fluorinated monoclinic HfO2(-111), with 18.3 F per nm², surface Hf atom (bonded to 3 O and 4 F, and to Cl of the adsorbate; 1.8 Å below the adsorbate-free surface's top heavy atom) beside intact adsorbed HfCl4, coverage 0.76 per nm² by PBEsol ΔSCF on r²SCAN+rVV10 geometries (remark: its lab check passed, but had no case like this; the surface is metastable, as it has a lower form; partly dissociated, with a bond stretched by over 18%; a bond of the surface opens; less sure, as electrons probably drifted into a level that the hole pulls down; less sure for a transition metal in a compound) => XPS chemical shift of Hf 4f7/2 from the substrate component 0.90 eV
amorphous SiO₂ bearing 4.1 OH groups per square nanometer, Hf atom (in C12H33HfN4; bonded to 4 N, and to 2 O of the surface) of reacted Hf(NEtMe)4 (turned into C12H33HfN4 (with H from the slab, on O)), areal coverage of 0.69 per square nanometer by r²SCAN ΔSCF on r²SCAN+rVV10 geometries (remark: not checked against measurements; one small patch, and a learned potential made the glass; the surface is metastable, as it has a lower form; other products may be lower; less sure for a transition metal in a compound) => Hf 4f7/2 binding energy shift relative to Hf bonded to 4 N in gas-phase Hf(NEtMe)4 0.13 eV, initial-state part of the Hf 4f7/2 shift (relative to Hf bonded to 4 N in gaseous Hf(NEtMe)4) 0.68 eV, final-state (screening) part of the Hf 4f7/2 shift (relative to Hf bonded to 4 N in gaseous Hf(NEtMe)4) -0.55 eV